A surface O atom (bonded to 4 Zn; 1.7 Å below the adsorbate-free surface's top heavy atom) beside reacted XeF2 (split into FXe (on O) and F (on Zn)) on fluorinated ZnO(10-10) (wurtzite) with F at 11.9 per nm² (adsorbed at an areal density of 0.75/nm²) was studied in HSE06 ΔSCF on r2SCAN+rVV10 geometries (remark: its lab check passed, but had no case like this; the surface is metastable, as it has a lower form; other products may be lower), where its binding energy E$_b$ of the oxygen 1s level with respect to the vacuum level of the surface without adsorbates (calibrated to one measured line) equals 537.17 eV and its O 1s binding energy shift relative to the substrate peak equals -0.07 eV.

Within PBEsol ΔSCF on r2SCAN+rVV10 geometries, a surface O atom (bonded to Pt, and to C of the adsorbate; 0.9 Å above the adsorbate-free surface's top heavy atom) beside reacted acetic acid (split into C2H3O (on O and Pt) and OH (on Pt)) on p(2×2)-O/Pt(111) (0.25 ML, fcc hollow) (adsorbed at an areal density of 0.94/nm²) (remark: other products may be lower) is found to have a BE(O 1s) relative to the Fermi edge with single-line experimental calibration of 530.94 eV.